Simulation summary

LDA gives orthorhombic Rb2Na2TiTe4 [C222, #21] a heat of formation of -0.9 eV per atom.